{"compound": "trigonal NbSi₃C₄", "space_group": "P3m1", "system": "P-on-C substitution (PC) (site 2 of 4), 1 of 16 replaced", "method": "PBEsol", "electronic DOS in a window of about ±0.4 eV centered on the Fermi energy [states/eV per atom]": 0.296}
{"compound": "trigonal ordered Ge₀.₅SiSn₀.₅C", "space_group": "P3m1", "system": "neutral C vacancy (VC) (next to 4 Si), 24-atom host supercell", "method": "MS2", "electronic DOS in a window of about ±0.4 eV centered on the Fermi energy [states/eV per atom]": 0.169}
{"compound": "monoclinic Ni₃CoSiGe₃", "space_group": "Pm", "system": "neutral Si antisite on the Ni site (SiNi) (next to 2 Co, 4 Ge, 2 Ni and 2 Si), 32-atom host supercell", "method": "PBEsol", "electronic DOS in a window of about ±0.4 eV centered on the Fermi energy [states/eV per atom]": 0.365}
{"compound": "rhombohedral CdBe₅", "space_group": "R32", "method": "PBEsol", "electronic DOS in a window of about ±0.4 eV centered on the Fermi energy [states/eV per atom]": 0.083, "direction-averaged ωp [eV]": 4.921, "intraband plasma energy for polarisation parallel to the basal plane [eV]": 5.250, "Drude plasma energy ħω_p along the c axis [eV]": 4.188, "mean ρ0 × λ over crystal directions [10⁻¹⁶ Ω m²]": 22.96, "resistivity–mean free path product in the basal plane [10⁻¹⁶ Ω m²]": 20.36}
{"compound": "tetragonal NbScSi₄", "space_group": "I4/mmm", "system": "neutral Sc vacancy (VSc), 24-atom host supercell", "method": "PBE", "electronic DOS in a window of about ±0.4 eV centered on the Fermi energy [states/eV per atom]": 0.489}
{"compound": "monoclinic PdPt₃Si₄", "space_group": "Pm", "system": "Ni-on-Pt substitution (NiPt) (site 2 of 3), 1 of 12 replaced", "method": "PBEsol", "electronic DOS in a window of about ±0.4 eV centered on the Fermi energy [states/eV per atom]": 0.266}
{"compound": "rhombohedral Li₂Si", "space_group": "R3̄m", "system": "neutral Li vacancy (VLi) (11-fold site), 24-atom host supercell", "method": "r2SCAN+D3(BJ)", "electronic DOS in a window of about ±0.4 eV centered on the Fermi energy [states/eV per atom]": 0.172}
{"compound": "orthorhombic AlCuNi", "space_group": "Imm2", "system": "neutral Al vacancy (VAl), 27-atom host supercell", "method": "r2SCAN", "electronic DOS in a window of about ±0.4 eV centered on the Fermi energy [states/eV per atom]": 0.412}
{"compound": "trigonal SnTaSe₄", "space_group": "P3̄m1", "system": "Al-on-Sn substitution (AlSn), 1 of 4 replaced", "method": "PBE+D3(BJ)", "electronic DOS in a window of about ±0.4 eV centered on the Fermi energy [states/eV per atom]": 0.390}
{"compound": "orthorhombic CSi₂", "space_group": "Fddd", "method": "r2SCAN", "electronic DOS in a window of about ±0.4 eV centered on the Fermi energy [states/eV per atom]": 0.200}
{"compound": "monoclinic ordered W₀.₇₅Mo₀.₂₅Te₂", "space_group": "Pm", "method": "PBE", "electronic DOS in a window of about ±0.4 eV centered on the Fermi energy [states/eV per atom]": 0.311}
{"compound": "cubic ordered Hf₀.₂₅Ti₀.₇₅N", "space_group": "Pm3̄m", "method": "LDA", "electronic DOS in a window of about ±0.4 eV centered on the Fermi energy [states/eV per atom]": 0.405, "Voigt–Reuss–Hill shear modulus [GPa]": 200.7, "Young's modulus (Voigt–Reuss–Hill average) [GPa]": 494.9, "formation energy referenced to the Fm3̄m phases of TiN and HfN [meV/atom]": 39.94, "Poisson's ratio (Voigt–Reuss–Hill average)": 0.233, "isotropic aggregate VP [km s⁻¹]": 8.441}
{"compound": "MgBe4Au3", "space_group": "R3", "method": "r2SCAN", "electronic DOS in a window of about ±0.4 eV centered on the Fermi energy [states/eV per atom]": 0.196}
{"compound": "tetragonal TaTiSr₂O₆", "space_group": "P4/mmm", "method": "revPBE", "electronic DOS in a window of about ±0.4 eV centered on the Fermi energy [states/eV per atom]": 0.208}
{"compound": "trigonal ordered Si₀.₅Ge₀.₂₅Sn₀.₂₅", "space_group": "P3m1", "system": "In-on-Si substitution (InSi) (next to 1 Ge and 3 Sn), 5.56% In substitution", "method": "PBEsol", "electronic DOS in a window of about ±0.4 eV centered on the Fermi energy [states/eV per atom]": 0.127}
{"compound": "tetragonal Ni₉PtFe₂", "space_group": "P4/mmm", "method": "PBE", "electronic DOS in a window of about ±0.4 eV centered on the Fermi energy [states/eV per atom]": 1.039, "spin polarisation near the Fermi level [%]": -57.65, "largest on-site spin moment [μ_B]": 3.083}
{"compound": "PtNiAl3", "space_group": "Cm", "system": "neutral N interstitial, under -0.5% of biaxial strain in the (11-20) plane, 30-atom cell", "method": "revPBE", "electronic DOS in a window of about ±0.4 eV centered on the Fermi energy [states/eV per atom]": 0.252}
{"compound": "monoclinic ordered NiGe₀.₁₂₅Si₀.₈₇₅", "space_group": "Cm", "system": "Ag-on-Ni substitution (AgNi) (site 4 of 6), 12.5% Ag substitution", "method": "SCAN", "electronic DOS in a window of about ±0.4 eV centered on the Fermi energy [states/eV per atom]": 0.311}
{"compound": "cubic ordered Hf₀.₂₅Zr₀.₇₅C", "space_group": "Pm3̄m", "system": "neutral Zr antisite on the Hf site (ZrHf), 32-atom host supercell", "method": "r2SCAN", "electronic DOS in a window of about ±0.4 eV centered on the Fermi energy [states/eV per atom]": 0.132}
{"compound": "monoclinic MoNbTiSi₆", "space_group": "P2", "system": "neutral Mo vacancy (VMo), 36-atom host supercell", "method": "r2SCAN", "electronic DOS in a window of about ±0.4 eV centered on the Fermi energy [states/eV per atom]": 0.301}
{"compound": "triclinic W₃NbS₂Se₆", "space_group": "P1", "method": "PBEsol", "remark": "doubtful", "electronic DOS in a window of about ±0.4 eV centered on the Fermi energy [states/eV per atom]": 0.271}
{"compound": "tetragonal TiLuN₂", "space_group": "P4/mmm", "method": "PBEsol", "electronic DOS in a window of about ±0.4 eV centered on the Fermi energy [states/eV per atom]": 0.301}
{"compound": "rhombohedral Ti₃Hf₄N₇", "space_group": "R3̄m", "system": "P-on-N substitution (PN) (site 3 of 4), 14.3% P substitution", "method": "RPBE", "electronic DOS in a window of about ±0.4 eV centered on the Fermi energy [states/eV per atom]": 0.384}
{"compound": "MnPd2Li", "space_group": "Fm-3m", "method": "WC", "electronic DOS in a window of about ±0.4 eV centered on the Fermi energy [states/eV per atom]": 0.331, "spin polarisation near the Fermi level [%]": -8.62, "largest on-site spin moment [μ_B]": 3.816}